Computed values

WC-type molybdenum monocarbide, Hf dopant on a Mo site (HfMo), 1 in 18
functional: HSE06
electronic density of states near the Fermi level (within about 0.4 eV): 0.213 states/eV per atom

HfNi2Si2 (I4/mmm), Li substituting for Si, 25% Li
functional: rMS-RPBEl
electronic density of states near the Fermi level (within about 0.4 eV): 0.630 states/eV per atom